With DD-PBE0 on HSE06 geometries, we obtain for a Ni interstitial (Ni_{i}) in α-alumina (R-3c, no. 167) (charge +3, spin 1/2, about Ci symmetry, nucleus: Al with 6 O at 1.80 to 2.12 Å, 2.85 Å from the atom with the most spin, mean of 2 alike) (remark: the isotropic part lacks core polarization) an isotropic ²⁷Al HFCC of -3.11 MHz and an axial part b of the aluminum-27 hyperfine interaction (A∥ = A_iso + 2b) of 0.75 MHz. Calculations on Al-site Ni (NiAl) in wurtzite aluminum nitride (P63mc, no. 186) (charge +1, spin 1, about C3v symmetry, nucleus: Al with 4 N at 1.89 Å, 5.03 Å from the atom with the most spin) with r²SCAN on HSE06 geometries (remark: may be spin-contaminated; the isotropic part lacks core polarization) yield an isotropic ²⁷Al HFCC of -0.37 MHz and an axial part b of the aluminum-27 hyperfine interaction (A∥ = A_iso + 2b) of 0.09 MHz.